DFT results

intermediate in the aqueous oxidation of the Ge-H bond of Ge(GeH3)F2-H (a cluster model of germanium) by peracetic acid, 3 further explicit waters, etchant at 1 mol/L, multistep oxidation; at this point: adduct by ωB97M-V/SMD//B3LYP-D4 => WBI of the Ge–H bond to the leaving group 0.89, IAO atomic charge at the Ge centre 1.11 e, net atomic charge of the leaving H from IAO population analysis -0.11 e, Ge–O Wiberg index for the newly created bond 0.37